crystal	case	method	remark	result
Ge:V (Fd-3m, 3.12 at.% substitutional, N_V = 1.4×10²¹ cm⁻³)	periodic array of neutral dopants, at the undoped r2SCAN lattice, no spin-orbit coupling, conduction band edge taken at L	LAK on r2SCAN geometries	not checked against measurements	magnetic moment per dopant 2.22 μB; magnetic moment on V 2.11 μB; magnetic moment on V's neighbors -0.16 μB
3.0×10²¹ cm⁻³ V-doped SiC (polytype 4H, P63mc, Si-site dopant fraction 6.25%)	periodic array of neutral dopants, site beside 4 C (quasi-cubic), at the undoped r2SCAN lattice, no spin-orbit coupling	DFT (r2SCAN)	not checked against measurements	magnetic moment per dopant 1 μB; magnetic moment on V 0.97 μB; magnetic moment on V's neighbors -0.11 μB
Be-doped 4H-SiC (P6₃mc, 1.56% of C sites substituted, 7.6×10²⁰ cm⁻³)	periodic array of neutral dopants, site beside 4 Si (quasi-cubic), at the undoped r2SCAN lattice, site symmetry 3m, no spin-orbit coupling	DFT (r2SCAN)	not checked against measurements; another form is close in energy, and other methods may prefer it	magnetic moment per dopant 2 μB; magnetic moment on Be 0.39 μB; magnetic moment on Be's neighbors 0.39 μB
hexagonal GaN (P63mc) with Pb substituting for 6.25% of the Ga atoms (2.7×10²¹ cm⁻³)	periodic array of neutral dopants, at the undoped r2SCAN lattice, no spin-orbit coupling	TASK on r2SCAN geometries	not checked against measurements; its carriers are neither clearly free nor bound	magnetic moment per dopant 0.62 μB; magnetic moment on Pb 0.15 μB; magnetic moment on Pb's neighbors 0.41 μB